Compound	Case	Theory	Remark	Result
amorphous ternary oxide containing indium and zinc in a mole ratio of 1 to 3	O atom (neighbours Zn at 2.03 Å (which has 4 O), In at 2.11 Å (5 O), Zn at 2.12 Å (4 O), Zn at 2.18 Å (5 O); 2.48 Å from the defect) at interstitial H (charge 0; as H on metal; nearest metals Zn at 1.9 Å, Zn at 2.2 Å, Zn at 2.7 Å, Zn at 2.7 Å and Zn at 2.9 Å)	r²SCAN	a learned potential made the glass; this form is never the stable one in HSE06	s-projected atomic spin population (PAW sphere) 0.003 electrons; n$_p$↑ − n$_p$↓ within the atomic PAW sphere 0.062 electrons
amorphous In-Ga-Zn oxide (In:Ga:Zn = 1:3:6)	O atom (neighbours Zn at 1.96 Å (which has 3 O), Zn at 1.96 Å (4 O), Zn at 1.98 Å (4 O), Zn at 2.14 Å (5 O); 3.2 Å from the defect) at an O vacancy holding one H (charge 0; as H on metal; the missing O was bonded to 1 In, 1 Ga and 2 Zn; nearest metals Zn at 1.7 Å, Zn at 1.9 Å, Ga at 2.2 Å, In at 2.3 Å and Zn at 2.8 Å)	HSE06 on r²SCAN geometries	a learned potential made the glass; it may ionize in a larger cell; this form is never the stable one in HSE06	s-projected atomic spin population (PAW sphere) 0.008 electrons; n$_p$↑ − n$_p$↓ within the atomic PAW sphere 0.046 electrons
a-In–Ga–Zn–O with cation ratio In:Ga:Zn = 5:1:6	Zn atom (neighbours O at 1.94, 1.95 and 2.06 Å; nearest metal Zn at 2.85 Å; 1.8 Å from the defect) at an O vacancy (charge +1; the missing O was bonded to 1 In, 1 Ga and 2 Zn; nearest metals Ga at 1.7 Å, Zn at 1.8 Å, Zn at 2.0 Å, In at 2.6 Å and Zn at 3.3 Å)	r²SCAN	a learned potential made the glass; this form is never the stable one in HSE06	s-projected atomic spin population (PAW sphere) 0.025 electrons; n$_p$↑ − n$_p$↓ within the atomic PAW sphere 0.035 electrons; l = 2 spin population in the atom's PAW augmentation sphere 0.011 electrons
amorphous ternary oxide containing gallium and zinc in a mole ratio of 5 to 1	Ga atom (neighbours O at 1.83, 1.92 and 1.96 Å; H at 2.19 Å; nearest metal Ga at 2.87 Å; 1.34 Å from the defect) with the most spin in its sphere at an O vacancy holding one H (charge 0; as H on metal; the missing O was bonded to 3 Ga; nearest metals Ga at 1.3 Å, Ga at 1.7 Å, Ga at 2.8 Å, Ga at 3.3 Å and Ga at 3.5 Å)	r²SCAN	a learned potential made the glass; this form is never the stable one in HSE06	s-projected atomic spin population (PAW sphere) 0.088 electrons; n$_p$↑ − n$_p$↓ within the atomic PAW sphere 0.073 electrons; l = 2 spin population in the atom's PAW augmentation sphere 0.009 electrons
a-In–Ga–Zn–O with cation ratio In:Ga:Zn = 3:1:1	H atom (neighbours In at 1.79 Å (which has 4 O), In at 2.29 Å (3 O); nearest O at 2.71 and 2.71 Å) at an O vacancy holding one H (charge 0; as H on metal; the missing O was bonded to 4 In; nearest metals In at 2.1 Å, In at 2.1 Å, In at 2.6 Å, In at 2.6 Å and In at 2.9 Å)	LAK on r²SCAN geometries	a learned potential made the glass; it may ionize in a larger cell; this form is never the stable one in HSE06	s-projected atomic spin population (PAW sphere) 0.006 electrons
amorphous ternary oxide containing gallium and zinc in a mole ratio of 1 to 2	Zn atom (neighbours O at 1.96, 1.99, 2.01 and 2.04 Å; nearest metal Zn at 2.69 Å; 4.57 Å from the defect) at an O vacancy (charge +1; the missing O was bonded to 1 Ga and 2 Zn; nearest metals Zn at 1.4 Å, Ga at 1.8 Å, Zn at 3.0 Å, Zn at 3.3 Å and Ga at 3.4 Å)	HSE06 on r²SCAN geometries	a learned potential made the glass; this form is never the stable one in HSE06	s-projected atomic spin population (PAW sphere) 0.004 electrons; n$_p$↑ − n$_p$↓ within the atomic PAW sphere 0.003 electrons; l = 2 spin population in the atom's PAW augmentation sphere 0.000 electrons
amorphous InGaZnO4 of low density (5.53 g/cm³)	In atom (neighbours O at 2.05, 2.07, 2.18, 2.19 and 2.32 Å; nearest metal Ga at 3.22 Å; 7.83 Å from the defect) at an O vacancy (charge +1; the missing O was bonded to 1 Ga and 2 Zn; nearest metals Ga at 1.8 Å, Zn at 1.9 Å, Zn at 2.2 Å, Zn at 3.2 Å and Zn at 3.5 Å)	HSE06 on r²SCAN geometries	a learned potential made the glass; this form is never the stable one in HSE06	s-projected atomic spin population (PAW sphere) 0.006 electrons; n$_p$↑ − n$_p$↓ within the atomic PAW sphere 0.002 electrons; l = 2 spin population in the atom's PAW augmentation sphere 0.000 electrons
a-In–Ga–Zn–O with cation ratio In:Ga:Zn = 1:2:1	In atom (neighbours O at 2.09, 2.11, 2.15, 2.17 and 2.34 Å; nearest metal Ga at 3.04 Å; 4.82 Å from the defect) at an O vacancy (charge +1; the missing O was bonded to 1 In, 1 Ga and 1 Zn; nearest metals Ga at 2.0 Å, Zn at 2.0 Å, In at 2.9 Å, Ga at 3.1 Å and Ga at 3.2 Å)	HSE06 on r²SCAN geometries	a learned potential made the glass; this form is never the stable one in HSE06	s-projected atomic spin population (PAW sphere) 0.004 electrons; n$_p$↑ − n$_p$↓ within the atomic PAW sphere 0.000 electrons; l = 2 spin population in the atom's PAW augmentation sphere 0.000 electrons